First-principles data

When orthorhombic InAu3O2 (#51) ([001] axis strained uniaxially by +2.25%) is calculated with SCAN, the density of states within about 0.4 eV of the Fermi level is 0.168 states/eV per atom.
When rhombohedral Ti4Co7Ge3Si3 (#160) (under biaxial strain of -3% in the (0001) plane) is calculated with GGA-PBEsol (remark: doubtful: the average over energy may be far from the value at the Fermi level itself, and can even change the other way), the density of states within about 0.4 eV of the Fermi level is 0.722 states/eV per atom.
We ran GGA-PBE on orthorhombic FeMnNi (#42) and found that its density of states within about 0.4 eV of the Fermi level is 1.320 states/eV per atom and its largest spin moment on one atom is 2.027 μB.
We ran revTPSS on hexagonal Ti2Fe3Ga (#194) (remark: doubtful) and found that its density of states within about 0.4 eV of the Fermi level is 0.693 states/eV per atom, its spin polarisation near the Fermi level is 7.27 % and its largest spin moment on one atom is 1.681 μB.
When cubic ThGa12 (#225) is calculated with r²SCAN+SOC, the density of states within about 0.4 eV of the Fermi level is 0.345 states/eV per atom.
We ran vdW-DF-cx on monoclinic Sn5SbAs6 (#8) and found that its density of states within about 0.4 eV of the Fermi level is 0.397 states/eV per atom.
We ran r²SCAN on hexagonal W2MoReS8 (#187) and found that its density of states within about 0.4 eV of the Fermi level is 0.241 states/eV per atom.
We ran GGA-PBEsol on HfNbSi2C4 (P3m1) (-1.5% uniaxial strain along [0001]) and found that its density of states within about 0.4 eV of the Fermi level is 0.265 states/eV per atom, its energy relative to the unstrained cell is 2.185 meV/atom and its uniaxial stress, positive in tension is -3.257 GPa.
We ran LDA on trigonal AsAlB2N4 (#156) and found that its density of states within about 0.4 eV of the Fermi level is 0.247 states/eV per atom.
We ran GGA-PBEsol on hexagonal NbCo6Ge3Si3 (#183) (+1.5% [0001]/[1-100] shear strain) and found that its density of states within about 0.4 eV of the Fermi level is 0.680 states/eV per atom, its energy relative to the unstrained cell is 0.943 meV/atom and its shear stress is 1.669 GPa.
When a 2D sheet of LiF2 is calculated with r²SCAN (remark: doubtful), the density of states within about 0.4 eV of the Fermi level is 1.281 states/eV per atom.
We ran r²SCAN on orthorhombic NbWMo2S8 (#25) and found that its density of states within about 0.4 eV of the Fermi level is 0.212 states/eV per atom.
When HfTa2Nb2N5 (I4mm) (I4mm order with 40% unlike pairs) is calculated with LDA, the density of states within about 0.4 eV of the Fermi level is 0.344 states/eV per atom.
We ran GGA-PBE on monoclinic Fe3CoNi8 (#10) ((010) biaxial strain, ε_∥ = +3%, ε_⊥ = 0) and found that its density of states within about 0.4 eV of the Fermi level is 0.773 states/eV per atom, its spin polarisation near the Fermi level is -55.56 % and its largest spin moment on one atom is 2.925 μB.
We ran GGA-PBEsol on orthorhombic HfSn3S8 (#65) (pressure: 1.5 GPa) and found that its density of states within about 0.4 eV of the Fermi level is 0.428 states/eV per atom.
When orthorhombic ordered Ta0.5Nb0.5WS4 (#25) is calculated with PBE+D3(BJ), the density of states within about 0.4 eV of the Fermi level is 0.344 states/eV per atom.